Computed values

K2S3 (dipotassium trisulfide) [Cmc21], (100)-oriented surface, 3.6 Å thick film by PBE0@PBE -> CBM depth below vacuum 2.27 eV
NaSbO2 (sodium metaantimonite) [C2/c], (001)-oriented surface, 6.6 Å thick film by HSE06@PBE -> CBM depth below vacuum 2.86 eV